{"formula": "P-3m1 Ge2Sb2Te5(0001) covered by Fm-3m LaSe(100)", "xc": "r²SCAN+rVV10 with HSE06 band edges", "remark": "this method failed a lab check: a barrier's change between two metals on one substrate", "electron barrier [eV]": -0.24, "hole barrier [eV]": 0.57}
{"formula": "film of Pm-3m TiIr3(100) on I-42m Cu2CdSnTe4(001)", "xc": "r²SCAN+rVV10", "shortest distance across [Å]": 2.56, "interface dipole [eV]": 0.27}
{"formula": "P-6m2 MoP(10-10) on Ia-3 La2O3(110)", "xc": "r²SCAN+rVV10", "remark": "this method failed a lab check: work of separation", "work of separation [J/m²]": 1.16}
{"formula": "WSi2 on Si(001), with segregated Se", "xc": "DFT (r2SCAN)", "interface energy [J/m²]": 1.60}
{"formula": "Al0.1875Ga0.8125As0.0625Sb0.9375/In0.8125Al0.1875As0.75Sb0.25 heterostructure, pseudomorphic on In0.9375Ga0.0625As(001)", "xc": "HSE06 with spin–orbit coupling", "electron barrier from the first layer into the second [eV]": -0.713, "hole barrier from the first layer into the second [eV]": 0.358, "calculated first layer's gap [eV]": 0.796, "calculated second layer's gap [eV]": 0.441}
{"formula": "Rh(111) on O-ended PdCoO2(0001) (delafossite structure)", "xc": "r²SCAN+rVV10", "work of separation [J/m²]": 3.22, "work of adhesion (at most twice the metal's surface energy) [J/m²]": 3.22, "contact angle [degrees]": 78, "spacing [Å]": 1.98}
{"formula": "P-4m2 InGaAs2(100) [zincblende (110)] covered by P63/mcm Ti5Si3(10-10)", "xc": "r²SCAN+rVV10 with HSE06 band edges", "remark": "this method failed a lab check: a barrier's change between two metals on one substrate", "electron barrier [eV]": 0.06, "hole barrier [eV]": 0.50}
{"formula": "GaN(0001) contacted by CoSi", "xc": "DFT (r2SCAN)", "interface energy [J/m²]": 1.91}
{"formula": "Si0.59375Ge0.40625/Si0.46875Ge0.53125 on Si0.5Ge0.5(001)", "xc": "HSE06 with spin–orbit coupling", "electron barrier from the first layer into the second [eV]": 0.130, "hole barrier from the first layer into the second [eV]": -0.089, "calculated first layer's gap [eV]": 0.924, "calculated second layer's gap [eV]": 0.965}
{"formula": "a-Er0.6Si0.4O1.7–Si interface", "xc": "dielectric-dependent PBE0", "remark": "a learned potential made the glass; this method failed its lab check; 4f levels left out", "calculated insulator gap [eV]": 6.850}
{"formula": "AlGaSb2(110) contacted by Os", "xc": "DFT (r2SCAN)", "interface energy [J/m²]": 1.33}
{"formula": "film of P63/mmc GaSe(0001) on P-31m CdAs2O6(10-11)", "xc": "r²SCAN+rVV10", "work of separation [J/m²]": 0.32, "shortest distance across [Å]": 2.96, "interface dipole [eV]": -0.47}
{"formula": "P4/nmm ThOSe(001) on Fdd2 PtF4(100)", "xc": "r²SCAN+rVV10", "work of separation [J/m²]": 1.12, "shortest distance across [Å]": 2.39, "interface dipole [eV]": -3.33}
{"formula": "film of P21/c SrBiO3(010) on Pnma SrZrO3(001)", "xc": "r²SCAN+rVV10", "work of separation [J/m²]": 2.33, "shortest distance across [Å]": 2.07, "interface dipole [eV]": 0.22}
{"formula": "Al3Sc(111) on MgTiO3(10−14) (ilmenite structure)", "xc": "r²SCAN+rVV10", "remark": "this method failed its lab check", "work of separation [J/m²]": 1.17, "work of adhesion (at most twice the metal's surface energy) [J/m²]": 1.17, "contact angle [degrees]": 103}
{"formula": "Rh2P on ZnO(10-10)", "xc": "r²SCAN with HSE06 band edges", "remark": "this method failed its lab check", "electron barrier [eV]": 0.01, "hole barrier [eV]": 2.49}
{"formula": "4H-SiC(000-1) contacted by NbZn3", "xc": "DFT (r2SCAN)", "interface energy [J/m²]": 1.69}
{"formula": "Tl(0001)–HfS2 monolayer interface", "xc": "r²SCAN+rVV10 with HSE06 band edges", "remark": "this method failed a lab check: a barrier's change between two contacts, against spectra", "electron barrier [eV]": 0.239, "hole barrier [eV]": 1.815}
{"formula": "Fm-3m MgO(100) on Pm-3m SrTiO3(100)", "xc": "r²SCAN+rVV10", "remark": "this method missed its lab check", "valence offset (film less substrate) [eV]": -0.22, "conduction offset (film less substrate) [eV]": 3.32, "observed": "the interface of MgO with SrTiO3: valence band offset 0 eV (in size)"}
{"formula": "P-4m2 InGaAs2(100) [zincblende (110)] on top of F-43m GaAs(110)", "xc": "hybrid DFT (HSE06)", "remark": "not checked against measurements", "valence offset (film less substrate) [eV]": 0.16, "conduction offset (film less substrate) [eV]": -0.59}
{"formula": "Fd-3m Si(100) on P-3m1 CaMg2Sb2(0001)", "xc": "r²SCAN+rVV10", "work of separation [J/m²]": 0.97, "shortest distance across [Å]": 2.59, "interface dipole [eV]": 1.31}
{"formula": "CuAu(101) coating on C-ended WC(0001)", "xc": "r²SCAN+rVV10", "work of separation [J/m²]": 3.39, "work of adhesion (at most twice the metal's surface energy) [J/m²]": 2.81, "contact angle [degrees]": 0, "spacing [Å]": 1.58}
{"formula": "Pd(110)–h-BN monolayer interface", "xc": "r²SCAN+rVV10 with HSE06 band edges", "electron barrier [eV]": 2.639, "hole barrier [eV]": 2.981}
{"formula": "Si→C substitution at the NiSi(010)/Si(001) junction interface", "case": "1.69×10¹⁴ cm⁻²", "xc": "hybrid DFT (HSE06)", "remark": "another sort of site lies lower; an idealized interface; the same calculation in r2SCAN failed its lab check", "energy relative to the main interface site (in place of Si, in the interior of Si) [eV]": 0.82, "energy relative to the main interface site (in place of Si, in the third atomic layer of Si) [eV]": 0.64, "energy relative to the main interface site (as an interstitial, in the interface) [eV]": -0.37, "energy relative to the main interface site (in place of Si, in the first atomic layer of NiSi) [eV]": 0.00, "energy relative to the main interface site (in place of Si, in the interior of NiSi) [eV]": 2.89}